crystal	symmetry	theory	result
CuMgMn3O8	C2/m	r2SCAN+U	nearest neighbours (Mn–O) 1.90 Å; nearest neighbours (Cu–O) 1.97 Å; nearest neighbours (Mg–O) 2.05 Å
Mg2CuAu8	Immm	r2SCAN	nearest neighbours (Cu–Au) 2.52 Å; nearest neighbours (Mg–Au) 2.77 Å
C6H16ClN	P31c	r2SCAN+rVV10	nearest neighbours (H–N) 1.05 Å; nearest neighbours (C–H) 1.09 Å; nearest neighbours (H–Cl) 2.03 Å
Mg3Rh4Sb	R-3m	r2SCAN	nearest neighbours (Rh–Sb) 2.63 Å; nearest neighbours (Mg–Rh) 2.65 Å
Zr2Ga3Al3	Pmmm	r2SCAN	nearest neighbours (Ga–Al) 2.83 Å; nearest neighbours (Zr–Ga) 2.85 Å; nearest neighbours (Zr–Al) 2.87 Å
VNICl3	P-1	r2SCAN+U+rVV10	nearest neighbours (V–N) 1.62 Å; nearest neighbours (N–I) 1.97 Å; nearest neighbours (V–Cl) 2.25 Å
C18H18O	P21	r2SCAN+rVV10	nearest neighbours (C–H) 1.08 Å; nearest neighbours (C–O) 1.22 Å; nearest neighbours (C–C) 1.34 Å
Cs4KPu3Cl12	Im-3m	r2SCAN+U	nearest neighbours (Pu–Cl) 2.73 Å; nearest neighbours (K–Cl) 2.94 Å; nearest neighbours (Cs–Cl) 4.01 Å
Sr2ZnAl4Si3	P-4m2	r2SCAN	nearest neighbours (Al–Si) 2.56 Å; nearest neighbours (Zn–Al) 2.58 Å; nearest neighbours (Sr–Zn) 3.32 Å
C9H16N3O2P	P21	r2SCAN+rVV10	nearest neighbours (C–H) 1.09 Å; nearest neighbours (C–O) 1.24 Å; nearest neighbours (C–N) 1.36 Å; nearest neighbours (C–P) 1.86 Å
Rb3Y2AcTe6	C2/m	r2SCAN+rVV10	nearest neighbours (Y–Te) 3.12 Å; nearest neighbours (Ac–Te) 3.30 Å; nearest neighbours (Rb–Te) 3.54 Å
RbYNb6Cl18	R3	r2SCAN+rVV10	nearest neighbours (Nb–Cl) 2.45 Å; nearest neighbours (Y–Cl) 2.62 Å; nearest neighbours (Rb–Cl) 3.46 Å
CePdSb2	P4/nmm	r2SCAN	nearest neighbours (Pd–Sb) 2.70 Å; nearest neighbours (Sb–Sb) 3.17 Å; nearest neighbours (Ce–Sb) 3.31 Å
C16H13BrN2O2	P-1	r2SCAN+rVV10	nearest neighbours (C–H) 1.08 Å; nearest neighbours (C–O) 1.21 Å; nearest neighbours (C–N) 1.32 Å; nearest neighbours (C–C) 1.39 Å; nearest neighbours (C–Br) 1.90 Å
B11 TiAg	P4/nmm	r2SCAN	nearest neighbours (Ti–Ag) 2.78 Å
Ca2Sn2AsP	P4mm	r2SCAN+rVV10	nearest neighbours (Sn–P) 2.47 Å; nearest neighbours (Sn–As) 2.55 Å; nearest neighbours (Ca–P) 2.89 Å; nearest neighbours (Ca–As) 2.94 Å
Li2CaYF8	I-4	r2SCAN	nearest neighbours (Li–F) 1.87 Å; nearest neighbours (Y–F) 2.25 Å; nearest neighbours (Ca–F) 2.33 Å
Cu2ZrTeSeS	C2/m	r2SCAN	nearest neighbours (Cu–S) 2.29 Å; nearest neighbours (Cu–Se) 2.46 Å; nearest neighbours (Zr–S) 2.53 Å; nearest neighbours (Cu–Te) 2.55 Å
C14H16Cl2N2O6	P-1	r2SCAN+rVV10	nearest neighbours (H–N) 1.02 Å; nearest neighbours (H–O) 1.03 Å; nearest neighbours (C–H) 1.09 Å; nearest neighbours (C–O) 1.22 Å; nearest neighbours (C–C) 1.36 Å; nearest neighbours (C–Cl) 1.72 Å
CsK2Cu3P2	R-3m	r2SCAN+rVV10	nearest neighbours (Cu–P) 2.23 Å; nearest neighbours (K–P) 3.31 Å; nearest neighbours (Cs–K) 3.64 Å
Y4NiTeSe2	P2/m	r2SCAN+rVV10	nearest neighbours (Y–Ni) 2.76 Å; nearest neighbours (Y–Se) 2.84 Å; nearest neighbours (Y–Te) 3.00 Å
ScZr2Ru3	P4/mmm	r2SCAN	nearest neighbours (Zr–Ru) 2.77 Å; nearest neighbours (Sc–Ru) 2.82 Å
Sr2Ag3Zn5	P-4m2	r2SCAN	nearest neighbours (Zn–Zn) 2.55 Å; nearest neighbours (Ag–Zn) 2.63 Å; nearest neighbours (Ag–Ag) 2.73 Å; nearest neighbours (Sr–Ag) 3.32 Å
LaNCl3	P-1	r2SCAN+rVV10	nearest neighbours (N–N) 1.09 Å; nearest neighbours (La–Cl) 2.79 Å
Ba5Ag6	Cmmm	r2SCAN	nearest neighbours (Ag–Ag) 2.78 Å; nearest neighbours (Ba–Ag) 3.39 Å
AuZn6Ga2	Immm	r2SCAN	nearest neighbours (Zn–Ga) 2.56 Å; nearest neighbours (Au–Zn) 2.60 Å
K3AgGe4	Pmmn	r2SCAN	nearest neighbours (Ge–Ge) 2.53 Å; nearest neighbours (Ag–Ge) 2.64 Å; nearest neighbours (K–Ag) 3.26 Å
C10H10N4OS	P-1	r2SCAN+rVV10	nearest neighbours (C–C) 1.38 Å; nearest neighbours (C–S) 1.68 Å
MgRh4Sn6	I-42m	r2SCAN	nearest neighbours (Rh–Sn) 2.58 Å; nearest neighbours (Mg–Rh) 3.13 Å
RbK2TlF6	P21/c	r2SCAN	nearest neighbours (Tl–F) 2.16 Å; nearest neighbours (K–F) 2.63 Å; nearest neighbours (Rb–F) 2.66 Å
Sr3Pd7B2	R-3m	r2SCAN	nearest neighbours (Pd–B) 2.16 Å; nearest neighbours (Pd–Pd) 2.78 Å; nearest neighbours (Sr–Pd) 3.16 Å
CaBePH	P3m1	r2SCAN	nearest neighbours (Be–H) 1.47 Å; nearest neighbours (Be–P) 2.22 Å; nearest neighbours (Ca–H) 2.23 Å